DFT results

DFT-r2SCAN run on Sc4AlN5 (space group Cmc2_1, orthorhombic) finished: formation energy per atom = -2.02 eV atom⁻¹
DFT-r2SCAN run on AuGe2O3(BO3) (space group Pnna, orthorhombic) finished: net spin moment = 0.00 μB per atom